DFT results

With RPBE on r2SCAN+rVV10 geometries, we obtain for a wurtzite-structured AlN(0001) thin film with ruthenium (0001) top and bottom electrodes shorted together (8 cation planes thick, hcp Ru strained to fit the film, abrupt single-domain model, with 1/3 N added for each outermost cation at its top interface, polarized toward the top interface) (remark: not checked against measurements; includes any change in the interface's reconstruction) an uncorrected N incorporation energy at the stoichiometric interface, referenced to N₂ at 0 K of -0.37 eV per N added.

Calculations on a short-circuited metal-insulator-metal stack (metal: Mo(110), insulator: wurtzite Al₀.₆₇Sc₀.₃₃N(0001)) (8 cation planes thick, ordered alloy with zigzag chains of the rarer cation, bcc Mo strained to fit the film, abrupt single-domain model, with 1/3 N added for each outermost cation at its top interface, polarized toward the top interface) with PBEsol with a finer k-mesh on r2SCAN+rVV10 geometries (remark: not checked against measurements; includes any change in the interface's reconstruction) yield an uncorrected N incorporation energy at the stoichiometric interface, referenced to N₂ at 0 K of -1.99 eV per N added.